Calculated properties

compound; space group; system; method; remark; result
Li₂AgSb; Amm2; -; PBEsol; -; "ρ_calc 4.275 g/cm³; mean NN distance 2.680 angstrom; a-axis length 4.770 angstrom; b 5.153 angstrom; length of lattice vector c 7.696 angstrom; average Li-site bond length (first coordination sphere) 3.114 angstrom"
MoCo₂Cu; I4/mmm; -; HSE12s; -; cell volume per atom 11 Å³ per atom
MoSeTe; C2/m; -; rev-vdW-DF2; -; "D(E) averaged from about 0.2 eV below to about 0.2 eV above EF 0.327 states/eV per atom; relative energy vs. the P1 polymorph -59.26 meV atom⁻¹"
Ca₂TiO₄; P4₁22; -; HSE06; -; theoretical band gap 4.9 eV
FeCo₂Pd; P3m1; -; rMS-RPBEl; -; "D(E) averaged from about 0.2 eV below to about 0.2 eV above EF 0.855 states/eV per atom; mean magnitude of the group velocity on the Fermi surface 3.299 10⁵ m/s; spin polarisation near the Fermi level -65.09 %; largest single-site spin moment (m_max) 2.813 μB"
MnRu₂Ga; R-3m; under biaxial strain of +0.75% in the (10-10) plane; PBEsol; -; cell volume per atom 13 Å³ per atom
Sr₂SnP₂; Immm; -; BLYP; doubtful: it includes the strain energy of another functional's geometry; formation energy from the elements -0.8 eV per atom
Co₂AgS₄; Fd-3m; under an applied pressure of 5 GPa; r2SCAN; -; "a-axis length 9.569 angstrom; ρ_calc 5.366 g/cm³; mean NN distance 2.253 angstrom; minimum distance from S to its nearest neighbors 2.234 angstrom; longest S–neighbour distance in the first coordination sphere 2.368 angstrom; volumetric change -3.965 %"
MnAu₅Sb; P4/mmm; -; PBEsol+DMFT; -; theoretical band gap 0.0 eV
NiAgIr₃; Cm; -; RPA@r2SCAN; doubtful: it includes the strain energy of another functional's geometry; formation energy from the elements 0.2 eV per atom
Ba₂SrZr₂SnO₉; P-3m1; -; SevenNet-0 (machine-learned potential); -; "Hill-averaged shear modulus GH 83.98 GPa; Young's modulus E in the Hill approximation 212.0 GPa; stiffness matrix element C11 258.4 GPa; stiffness matrix element C12 91.10 GPa; stiffness matrix element C13 96.40 GPa; stiffness matrix element C33 254.4 GPa"
C10H12As2O4; P-1; -; HSE06+D3(BJ); -; theoretical band gap 5.0 eV
gamma-MoC; P-6m2; -0.75% biaxial strain in the (0001) plane; mBEEF; -; cell volume per atom 10 Å³ per atom
Rb₂LiAlH₆; Fm-3m; -; r2SCAN; -; formation energy from the elements -0.3 eV per atom
LiAgC₂; P-6m2; under biaxial strain of -1.5% in the (0001) plane; HSE06; -; cell volume per atom 16 Å³ per atom
FeNi₅; Cmmm; [001] axis strained uniaxially by +3%; r2SCAN; -; theoretical band gap 0.0 eV